polar orthorhombic (Pca21) Hf0.5Zr0.5O2 with Ce on 6.25% of the cation sites, (111)-oriented film at -1% biaxial strain, single Hf15Zr15Ce2O64 special quasirandom structure, lowest unconstrained polarization-switching path found for 32 formula units by r²SCAN (remark: not checked against measurements) → activation barrier for ferroelectric switching 41.5 meV per formula unit
orthorhombic (oIII, Pca2_1) HfO2 with 6.25% of its oxygen sites left vacant without charge compensation, unstressed Hf32O60 supercell, single-domain, long axis labelled 1, positive 3 along the polarization relative to the fluorite parent phase by r2SCAN+rVV10 (remark: not checked against measurements) → piezoelectric constant e33 -2.00 C m⁻², piezoelectric constant e31 -1.34 C m⁻², piezoelectric constant e32 -1.46 C m⁻², piezoelectric constant e15 -0.12 C m⁻², piezoelectric constant e24 0.68 C m⁻²
single He atom on a pristine freestanding hexagonal SiO2 bilayer by HSE06-D3(BJ) on r2SCAN+rVV10 geometries (remark: r2SCAN+rVV10 missed its lab check on the few such cases measured; partly strain, at r2SCAN+rVV10's lattice constant) → energy at the top of the permeation barrier, measured from the gas-phase level 0.096 eV, energy barrier Eb for crossing the membrane from the physisorption well 0.122 eV, height of the highest peak of the crossing energy profile above the well within the opening 0.121 eV
gaseous SnH2(NMe3)⁻, doublet, in loosely held pieces, anion of: dihydrido(trimethylamine)tin by ωB97X-D3(BJ) → shortest Sn–H interatomic distance 1.796 Å, distance between the tin and nitrogen atoms 5.105 Å